Calculated properties

Compound & Space group & Case & Method & Cubic anharmonicity of the forces at classical thermal amplitudes as a percentage of the harmonic term & Percentage contribution of four-phonon processes to the scattering of heat-carrying phonons & Percentage contribution of tunneling to thermal conductivity \\
\hline
Rb2PtAs2 & Cmcm & at 300 K & r²SCAN+rVV10 & 23 & 16 & 15 \\